Calculated properties

| Crystal | Space group | Case | Method | Remark | Computed band gap [eV] | lab value |
|---|---|---|---|---|---|---|
| CuPtNi2Al4 | C2/m | - | mBEEF | - | 0.00 | - |
| orthorhombic Al$_2$Se$_3$ | Imm2 | - | HSE06 | - | 2.51 | Al2Se3 (defect wurtzite, P63mc): band gap = 3.1 eV (300 K) |
| orthorhombic Ga$_3$AlP$_3$As (100) | Pmm2 | thickness t = 9.7 Å | HSE06 | - | 1.50 | - |
| Cd6S5Te | C2 | (100) surface, 12.6 Å film | HSE06@PBE | - | 2.05 | - |
| V4Fe5Ga | P4/mmm | (110) surface, 4.0 Å film | LDA | doubtful | 0.00 | - |
| orthorhombic Rb$_2$PtTe$_2$ (100) | Immm | thickness t = 6.0 Å | r2SCAN+SOC | - | 0.00 | - |
| monoclinic SrAgVTe$_3$ (001) | P2$_1$/m | thickness t = 9.4 Å | PBEsol+DMFT | - | 0.00 | - |
| orthorhombic LiO$_3$ (100) | Imm2 | thickness t = 6.8 Å | HSE06 | - | 0.00 | - |
| tetragonal RbHI$_2$ | I4/mcm | - | evGW@r2SCAN | - | 6.59 | - |
| rhombohedral GeSi$_3$C (11$\bar{2}$0) | R$\bar{3}$m | thickness t = 5.4 Å | HSE06 | - | 0.00 | - |
| monoclinic Au$_6$Sn$_2$Bi | C2/c | - | r2SCAN | - | 0.00 | - |
| monoclinic Sn$_2$SiTe$_3$S | Cm | - | B3LYP | - | 1.81 | - |
| orthorhombic BaHfSe$_3$ (001) | Cmcm | thickness t = 7.8 Å | HISS | - | 2.17 | - |
| PbSnSSe | R3m | (11-20) surface, 4.2 Å film | HSE06 | doubtful: the cells may differ in a second way, such as a distortion that only some of them made, so their differences needn't come from the stated change | 1.86 | - |
| CrPd3Pt | Cm | - | r2SCAN | - | 0.00 | - |
| orthorhombic WMoS$_3$Se | Pmc2$_1$ | 2D slab, 1-layer slab | optB88-vdW | - | 1.80 | - |
| tetragonal RbNbAsO$_5$Cl (100) | P4/nmm | thickness t = 10.0 Å | HSE03 | - | 4.34 | - |
| orthorhombic W$_2$Ru$_2$CoPdSi$_6$ | Fmm2 | - | OFR2 | - | 0.00 | - |
| monoclinic HfTiVS$_4$Te$_2$ | Cm | - | HSE06+D3(BJ) | - | 0.00 | - |
| rhombohedral HgZn$_4$SeTe$_4$ | R3m | - | WC | doubtful: the gap is so narrow that the bands may be crossed or inverted | 0.07 | - |
| TaWAu | - | thin film exposing the (100) face, ~8 Å thick, outermost Au replaced by Ag | HISS | - | 0.00 | - |
| monoclinic Sr$_5$N$_2$Se$_2$ | C2/m | - | HSE06 | - | 1.54 | - |
| tetragonal MnBiO$_4$ (110) | I4$_1$/amd | thickness t = 10.2 Å | r2SCAN+rVV10 | - | 0.00 | - |
| hexagonal ZrTaSi | P$\bar{6}$2m | - | r2SCAN+SOC | - | 0.00 | - |